{"compound": "KYO2", "space_group": "R-3m", "system": "on the lattice of KBiO2", "method": "GGA-PBE", "mean nearest-neighbour distance [angstrom]": 2.513, "mean bond length between the Y site and its 6 nearest neighbours [angstrom]": 2.376}
{"compound": "tetragonal CoNiAl2", "space_group": "P4/mmm, no. 123", "system": "strained +4.5% in shear between [100] and [001]", "method": "GGA-PBE", "mean nearest-neighbour distance [angstrom]": 2.448, "minimum distance from Al to its nearest neighbors [angstrom]": 2.443, "longest Al bond length in the first coordination shell [angstrom]": 2.898}
{"compound": "orthorhombic W2MoO9", "space_group": "Cmmm, no. 65", "system": "strained +2.25% in shear between [001] and [010]", "method": "GGA-PBEsol", "mean nearest-neighbour distance [angstrom]": 1.901, "minimum distance from O to its nearest neighbors [angstrom]": 1.897, "longest O bond length in the first coordination shell [angstrom]": 1.908}
{"compound": "monoclinic W3Mo", "space_group": "P2/m, no. 10", "system": "(100) biaxial strain, ε_∥ = -2.4%, ε_⊥ = 0", "method": "GGA-PBE", "mean nearest-neighbour distance [angstrom]": 2.685, "minimum distance from W to its nearest neighbors [angstrom]": 2.683, "longest W bond length in the first coordination shell [angstrom]": 2.758}